Ag diffusion along the Σ9 (221)[1-10] symmetric tilt grain boundary in fcc Rh by RPBE (remark: the same calculation in r2SCAN missed its lab check) -> activation energy Q for diffusion parallel to [1-10], incl. any defect formation 1.98 eV, activation energy Q for diffusion parallel to [11-4], incl. any defect formation 2.25 eV, minimum activation energy over directions, referenced to bulk diffusion -1.22 eV, activation energy in the easiest direction minus the bulk value, plus the segregation energy -1.54 eV